| Crystal | Symmetry | System | Theory | Remark | Result |
|---|---|---|---|---|---|
| N-adatom 2×2 surface of GaN(0001), covered with H | - | reaction GeH4(g) + H* → GeH3* + H2(g) (exchange with a surface group; the molecule's H atom bonds to the surface group's H atom, and the rest of the molecule stays on the surface) at a surface N adatom, slab model with a 1.05 nm² lateral cell | transition-state theory on rev-vdW-DF2//r2SCAN+rVV10 | not checked against measurements | base-10 logarithm of the per-site rate (s⁻¹, per free site) of barrier crossing from the gas at 1 Torr and 700 °C -5.2; base-10 logarithm of the per-site rate (s⁻¹, per free site) of barrier crossing from the gas at 1 Torr and 900 °C -3.8; base-10 logarithm of the per-site rate (s⁻¹, per free site) of barrier crossing from the gas at 1 Torr and 1100 °C -2.7 |
| In-Ga-Zn oxide (amorphous, 10:1:1 metal atomic ratio) | - | O atom (neighbours In at 2.17 Å (which has 6 O), In at 2.23 Å (6 O), In at 2.23 Å (6 O), In at 2.28 Å (5 O)), pristine structure from quench run 1, 1 eV line broadening, absolute energy scale set by the measured peak of ZnO | r2SCAN with a full core hole | not checked against measurements; a learned potential made the glass | O K-edge absorption cross section at the 1st of 2 peaks 1.15 Mb; O K-edge XANES peak height (absolute cross section, 2nd of 2 peaks) 0.97 Mb |
| Si42C10O64 model of amorphous silicon oxycarbide containing 9 at.% carbon and no hydrogen | - | one HCl molecule, static, min.-energy site, 1 cell, d(center–nearest atom) = 2.96 Å in pristine glass, min. contact d(H···O) = 1.70 Å | r2SCAN+rVV10 | the glass is a bond-switching model; for the intact gas, which may also react with the glass | molecular Bader charge -0.03 e; molecular bond length 1.314 Å; Δr_max of the host atoms 0.04 Å; glass-network distortion energy ΔE_dist 0.04 eV |
| clean Cu(111) | - | reaction [C5H7O2]* + HfCpCl3 → Cl* + [C5H7O2]Hf(C5H5)Cl2* (HfCpCl3 = trichloro(cyclopentadienyl)hafnium) at a full inhibitor layer of acetylacetone (enol) (bound by Hacac → C5H7O2* + ½ H2; 2.7 per nm²), in-plane cell area 1.48 nm², pressure of the gas 10 Pa | transition-state theory on optB88-vdW//r2SCAN+rVV10 | not checked against measurements; from a constrained structure, not a true saddle; the top may be a constrained point on the way into the layer; with estimated vibrations | k_B T² d ln k/dT for the reaction from the adsorbed state at 250 °C 0.75 eV; log10(k/s⁻¹) from the adsorbed state at 250 °C 5.3; log10 γ (γ = reaction probability per collision) at 250 °C -5.7 |
| bare AlN(10-10) | - | band of the antisymmetric deformation of CH3 bonded to Si (mixed with the antisymmetric deformation of CH3 bonded to Al and Si; 4 modes per cell) at the reacting site after the step SiMe3(NMe2) → SiMe3* + NMe2*, computational cell 0.9 nm² in area | r2SCAN+rVV10 | the product may have lower forms | intensity-weighted mean harmonic frequency 1435 1/cm; harmonic vibrational frequency upon H-to-D isotopic substitution 1037 1/cm |
| gas-phase reaction GaH2(OtBu) → GaH + tBuOH | - | - | PBE0-D3(BJ) | - | imaginary frequency of the transition state (absolute value) 1458 1/cm; d(Ga-H) of the breaking bond in the transition state 1.643 Å; d(Ga-O) of the breaking bond in the transition state 1.974 Å; d_TS(O-H), forming bond 1.393 Å |
| amorphous SiO2 surface with an OH density of 4.1 nm⁻² | - | MoCl5 adsorbed on a full inhibitor layer of CF3COOH (bound by CF3COOH + OH* → C2O2F3* + H2O; 3.4 per nm²), less one molecule per cell,, in-plane cell area 1.45 nm², pressure of the gas 10 Pa | transition-state theory on HSE06-D3(BJ)//r2SCAN+rVV10 | not checked against measurements; one patch of a glass that a learned potential made; the slab has a lower form; with estimated vibrations | log10 θ_mol,eq (fractional, non-reactive) at 400 °C -7.7 |
| aluminum and silicon co-doped monoclinic Hf0.5Zr0.5O2 (P21/c) on 6.25% and 3.12% of cation sites respectively, with 1.56% of O sites vacant for charge compensation | - | σ = 0, single SQS configuration, Zr15Hf14Al2SiO63 | r2SCAN+rVV10 | not checked against measurements | direction-averaged optical permittivity 4.56 |
| aqueous oxidation of the Si-Si bond of Si(OH)3-SiH2BH3⁻ (a cluster model of boron-doped silicon) by peracetic acid | - | extra explicit H2O: 3, etchant: 1 mol/L, mechanism: one-step oxidation | LC-ωPBE-D3(BJ)/SMD//B3LYP-D4 | this method missed its lab check | free energy of the pre-reaction complex with respect to the isolated reactants at 25 °C 16.3 kJ mol⁻¹; Gibbs energy of the transition state relative to the separated reactants (2 Si-O bonds form, Si-Si breaks, O-O breaks and 2 H transfers, 25 °C) 117.5 kJ/mol; product-complex free energy at 25 °C, referenced to the free reactants -533.0 kJ mol⁻¹ |
| gaseous Ni(EtCp)H⁺ | - | doublet, cation of: (ethylcyclopentadienyl)hydridonickel | ωB97X-D3(BJ) | - | minimum Ni–C distance between central atom and ligand 2.018 Å; longest center-to-ligand Ni–C distance 2.173 Å; distance between the central Ni atom and a coordinating H atom 1.467 Å; EtCp-Ni-H angle 115 degrees |
| gas-phase dissociative electron attachment e⁻ + CF2=CFCH=CH2 → CF2CFCHCH⁻ + H | - | parent molecule: 1,1,2-trifluoro-1,3-butadiene | B2GP-PLYP-D3(BJ)//ωB97X-D3(BJ) | not checked against measurements | reaction threshold energy from thermochemistry at 0 K 3.37 eV |
| In(acac)3 adsorbed on hydroxylated wurtzite ZnO(0001), with 5.6 bridging OH per nm² | - | adsorbed without dissociation, 0.69/nm² | ωB97M-V//r2SCAN+rVV10 | not checked against measurements; partly dissociated, with a bond stretched by over 18%; the slab has an unscreened polarization field; a bond of the surface opens | adsorption energy (negative if bound) -2.24 eV |
| monoclinic (P21/c) HfO2 with La on 3.12% of cation sites and F on 1.56% of anion sites | - | σ = 0, single SQS configuration, Hf31LaO63F | r2SCAN+rVV10 | - | mean BEC of La 4.30 e; mean BEC of Hf 5.13 e; mean BEC of O -2.57 e; mean BEC of F -1.56 e |
| orthorhombic HfCuSi | Pnma | geometry optimized at the r²SCAN level, axis convention b < a < c | DFT (PBEsol) | - | areal ballistic conductance for transport normal to the (111) plane 0.395 ×10¹⁵ S/m² |
| wurtzite Ga0.75Sc0.25N containing 4.17 at.% lutetium relative to total cations | - | σ = 0, single SQS configuration, Ga34Sc12Lu2N48 | DFT (LDA) | not checked against measurements | clamped static relative permittivity perpendicular to the c axis 10.80; clamped static relative permittivity along the c axis 13.21 |
| Cd-doped tetragonal (P42/nmc) ZrO2 with Cd on 3.12% of cation sites and compensating vacancies on 1.56% of O sites | - | σ = 0, single SQS configuration, Zr31CdO63 | DFT (LDA) | not checked against measurements | direction-averaged optical permittivity 5.56 |